Simulation summary

1. MoCl5(a) + H(a) → MoCl4(a) + HCl(a) on Mo5Si3(110) (Si-terminated): harmonic transition-state theory on rev-vdW-DF2 (remark: this method missed its lab check on barriers; only an estimate, as no saddle converged; further bonds break past the saddle) log10 of the site-normalized forward rate constant in s⁻¹ at unit coverages, 200 °C -8.4, log10 of the site-normalized forward rate constant in s⁻¹ at unit coverages, 300 °C -4.3, log10 of the site-normalized forward rate constant in s⁻¹ at unit coverages, 400 °C -1.4
2. surface reaction CH3C(CH2)NH2_ads → CH3C(CH2)NH_ads + H_ads on NiSi(111), Ni/Si termination: harmonic transition-state theory on RPBE//rev-vdW-DF2 base-10 logarithm of the forward reaction rate constant in s⁻¹ at 200 °C 1.6, base-10 logarithm of the forward reaction rate constant in s⁻¹ at 300 °C 3.7, base-10 logarithm of the forward reaction rate constant in s⁻¹ at 400 °C 5.1, log10 of the backward rate constant in site⁻¹ s⁻¹ at 300 °C and unit coverages -1.0, log10 of the reaction probability per incident gas molecule at 300 °C -5.9
3. H transfer from adsorbed Mo(N(CH3)2)4 to the surface to form Mo(CH3NCH2)(N(CH3)2)3* + H* on Mo(110) already covered with 11.4 Si atoms/nm², slab area 1.75 × 10⁻¹⁴ cm² per cell: harmonic transition-state theory on r²SCAN+rVV10//rev-vdW-DF2 (remark: the same calculation in rev-vdW-DF2 missed its lab check on clean surfaces' barriers; includes a transfer of charge that depends on the cell, and is probably overstated; may be too fast, as any rise to the separated fragments isn't counted) base-10 logarithm of the forward reaction rate constant in s⁻¹ at 200 °C 7.4, base-10 logarithm of the forward reaction rate constant in s⁻¹ at 300 °C 8.2, base-10 logarithm of the forward reaction rate constant in s⁻¹ at 400 °C 8.7
4. reaction TiI4* + SiI3* → TiI3* + SiI4* on the Si-terminated C54-TiSi2(111) surface: harmonic transition-state theory on optB88-vdW//rev-vdW-DF2 (remark: the same calculation in rev-vdW-DF2 missed its lab check on barriers; close to its periodic image, so may depend on the cell's size) log10 of the site-normalized forward rate constant in s⁻¹ at unit coverages, 200 °C 4.9, log10 of the site-normalized forward rate constant in s⁻¹ at unit coverages, 300 °C 6.2, log10 of the site-normalized forward rate constant in s⁻¹ at unit coverages, 400 °C 7.2, log10 of the backward rate constant in site⁻¹ s⁻¹ at 300 °C and unit coverages 11.7
5. reaction IrO(cod)* → Ir(cod)* + O* on Ir(211), cod: 1,5-cyclooctadiene: harmonic transition-state theory on optB88-vdW//rev-vdW-DF2 (remark: the same calculation in rev-vdW-DF2 missed its lab check on barriers) base-10 logarithm of the forward reaction rate constant in s⁻¹ at 200 °C 10.8, base-10 logarithm of the forward reaction rate constant in s⁻¹ at 300 °C 11.3, base-10 logarithm of the forward reaction rate constant in s⁻¹ at 400 °C 11.6, log10 of the backward rate constant in site⁻¹ s⁻¹ at 300 °C and unit coverages 3.9
6. scission of H2O* into OH* and H* on γ-TiAl(110) terminated by Al: harmonic transition-state theory on r²SCAN+rVV10//rev-vdW-DF2 (remark: the same calculation in rev-vdW-DF2 missed its lab check on barriers; the slab's lower magnetic state isn't used) base-10 logarithm of the forward reaction rate constant in s⁻¹ at 200 °C 9.2, base-10 logarithm of the forward reaction rate constant in s⁻¹ at 300 °C 9.6, base-10 logarithm of the forward reaction rate constant in s⁻¹ at 400 °C 9.9, log10 of the backward rate constant in site⁻¹ s⁻¹ at 300 °C and unit coverages -1.3, log10 of the reaction probability per incident gas molecule at 300 °C -0.2
7. cyclo[CH(SiI)CHCHCHCH]* → Cp* + SiI* on Ni-terminated δ-Ni2Si(100) (* = adsorbed, axes b < a < c): harmonic transition-state theory on r²SCAN+rVV10//rev-vdW-DF2 (remark: the same calculation in rev-vdW-DF2 missed its lab check on barriers) base-10 logarithm of the forward reaction rate constant in s⁻¹ at 200 °C 7.1, base-10 logarithm of the forward reaction rate constant in s⁻¹ at 300 °C 8.2, base-10 logarithm of the forward reaction rate constant in s⁻¹ at 400 °C 9.0
8. CH3C(CH3)C(CH3)CH3(ads) → CH3C(CH2)C(CH3)CH3(ads) + H(ads) on the Ru(10-15) surface: harmonic transition-state theory on rev-vdW-DF2 (remark: this method missed its lab check on barriers) base-10 logarithm of the forward reaction rate constant in s⁻¹ at 200 °C 11.5, base-10 logarithm of the forward reaction rate constant in s⁻¹ at 300 °C 11.8, base-10 logarithm of the forward reaction rate constant in s⁻¹ at 400 °C 11.9, log10 of the backward rate constant in site⁻¹ s⁻¹ at 300 °C and unit coverages 6.0, log10 of the reaction probability per incident gas molecule at 300 °C 0.0
9. reaction CH3NH* → CH3N* + H* on Si-terminated ZrSi2(021) (axes c < a < b): harmonic transition-state theory on RPBE//rev-vdW-DF2 base-10 logarithm of the forward reaction rate constant in s⁻¹ at 200 °C 0.1, base-10 logarithm of the forward reaction rate constant in s⁻¹ at 300 °C 2.4, base-10 logarithm of the forward reaction rate constant in s⁻¹ at 400 °C 4.0, log10 of the backward rate constant in site⁻¹ s⁻¹ at 300 °C and unit coverages 1.6
10. surface reaction Ti(NH3)Cl2_ads → Ti(NH2)Cl2_ads + H_ads on TiN(100), N/Ti termination: harmonic transition-state theory on r²SCAN+rVV10//rev-vdW-DF2 (remark: the same calculation in rev-vdW-DF2 missed its lab check on barriers) base-10 logarithm of the forward reaction rate constant in s⁻¹ at 200 °C 6.2, base-10 logarithm of the forward reaction rate constant in s⁻¹ at 300 °C 7.3, base-10 logarithm of the forward reaction rate constant in s⁻¹ at 400 °C 8.0, log10 of the backward rate constant in site⁻¹ s⁻¹ at 300 °C and unit coverages 2.3
11. reaction Al(CH3CH(CH2)CH3)I2* → AlI2* + CH3CH(CH2)CH3* on Al-terminated θ-CuAl2(001): harmonic transition-state theory on r²SCAN+rVV10//rev-vdW-DF2 (remark: the same calculation in rev-vdW-DF2 missed its lab check on barriers) base-10 logarithm of the forward reaction rate constant in s⁻¹ at 200 °C 5.2, base-10 logarithm of the forward reaction rate constant in s⁻¹ at 300 °C 6.4, base-10 logarithm of the forward reaction rate constant in s⁻¹ at 400 °C 7.3, log10 of the backward rate constant in site⁻¹ s⁻¹ at 300 °C and unit coverages 7.6, log10 of the reaction probability per incident gas molecule at 300 °C 0.0
12. *AlH2F → *AlH2 + *F on Al3Ti(110) (Al-terminated): harmonic transition-state theory on rev-vdW-DF2 (remark: this method missed its lab check on barriers) base-10 logarithm of the forward reaction rate constant in s⁻¹ at 200 °C 7.2, base-10 logarithm of the forward reaction rate constant in s⁻¹ at 300 °C 8.3, base-10 logarithm of the forward reaction rate constant in s⁻¹ at 400 °C 9.0, log10 of the backward rate constant in site⁻¹ s⁻¹ at 300 °C and unit coverages 11.5, log10 of the reaction probability per incident gas molecule at 300 °C 0.0
13. HCN_ad → CN_ad + H_ad on the (010) facet of ScSi terminated by both Sc and Si (axis lengths c < a < b): harmonic transition-state theory on r²SCAN+rVV10//rev-vdW-DF2 (remark: the same calculation in rev-vdW-DF2 missed its lab check on barriers; the program warned about an electronic state) base-10 logarithm of the forward reaction rate constant in s⁻¹ at 200 °C 8.5, base-10 logarithm of the forward reaction rate constant in s⁻¹ at 300 °C 9.3, base-10 logarithm of the forward reaction rate constant in s⁻¹ at 400 °C 9.9, log10 of the backward rate constant in site⁻¹ s⁻¹ at 300 °C and unit coverages 1.9, log10 of the reaction probability per incident gas molecule at 300 °C 0.0
14. Al(N(CH3)2)3* → Al(N(CH3)2)2* + N(CH3)2* on the Al/Rh-terminated RhAl(110) surface: harmonic transition-state theory on rev-vdW-DF2 (remark: this method missed its lab check on barriers) base-10 logarithm of the forward reaction rate constant in s⁻¹ at 200 °C 7.0, base-10 logarithm of the forward reaction rate constant in s⁻¹ at 300 °C 8.1, base-10 logarithm of the forward reaction rate constant in s⁻¹ at 400 °C 8.9, log10 of the backward rate constant in site⁻¹ s⁻¹ at 300 °C and unit coverages 8.1, log10 of the reaction probability per incident gas molecule at 300 °C 0.0
15. surface reaction SiH3Br(a) → SiH3(a) + Br(a) on the Si termination of TiSi(210) (unit cell axes b < c < a): harmonic transition-state theory on RPBE//rev-vdW-DF2 (remark: it probably has a faster way to split) base-10 logarithm of the forward reaction rate constant in s⁻¹ at 200 °C 12.2, base-10 logarithm of the forward reaction rate constant in s⁻¹ at 300 °C 12.3, base-10 logarithm of the forward reaction rate constant in s⁻¹ at 400 °C 12.3, log10 of the backward rate constant in site⁻¹ s⁻¹ at 300 °C and unit coverages 9.9, log10 of the reaction probability per incident gas molecule at 300 °C -0.1
16. the reaction NH* → H* + N* on Rh(111): harmonic transition-state theory on optB88-vdW//rev-vdW-DF2 (remark: the same calculation in rev-vdW-DF2 missed its lab check on barriers) base-10 logarithm of the forward reaction rate constant in s⁻¹ at 200 °C 1.7, base-10 logarithm of the forward reaction rate constant in s⁻¹ at 300 °C 3.8, base-10 logarithm of the forward reaction rate constant in s⁻¹ at 400 °C 5.3, log10 of the backward rate constant in site⁻¹ s⁻¹ at 300 °C and unit coverages 4.0